Computed values

Within r²SCAN+D3(BJ)-ATM, a neutral H interstitial in Hf6O in P-31m (28-atom cell) is found to have a density of states within about 0.4 eV of the Fermi level of 0.560 states/eV per atom. cubic RbCdF3 in Pm-3m was studied in PBEsol, where its mean electronic relative permittivity equals 2.455, its long-wavelength refractive index (mean over directions) equals 1.567 and its birefringence (extraordinary less ordinary index) equals 0.000. Within HSE06, Ca2Pt7ZnP3 in I-4m2, No. 119 is found to have a density of states within about 0.4 eV of the Fermi level of 0.236 states/eV per atom. ordered PbTe0.1S0.1Se0.8 in P-1, No. 2 was studied in PET-OMAD-S (machine-learned potential), where its formation energy equals -0.51 eV per atom. Within evGW0@r²SCAN, GeS2 in I-42d is found to have a theoretical widest gap near the Fermi level of 4.299 eV and a theoretical gap between filled and empty levels of 4.299 eV. Experimentally, GeS2 (amorphous) has an optical gap of 3.2 eV (298 K, approximate). Within HSE06+D3(BJ), the V_Te× defect in TeBr4 in P-1, No. 2 (supercell of 30 atoms, under bromine-rich conditions) (remark: doubtful: it includes the strain energy of another functional's geometry) is found to have a formation energy of -0.20 eV. Within AM05, Ru substituting for Fe in MnFe2Ni2 in R-3m (1 in 14) (remark: doubtful) is found to have a net spin moment of the cell of 64.76 μB. Within r2SCAN, B substituting for C (next to 2 Ta and 4 Ti) in Ti2TaNbC4 in Pmmm (1 in 16) is found to have a lattice constant a of 3.124 Å, a lattice constant b of 4.408 Å, a lattice constant c of 6.249 Å, a mean distance from the doped site to its 6 nearest neighbours of 2.232 Å and a change in volume per atom of 0.589 %.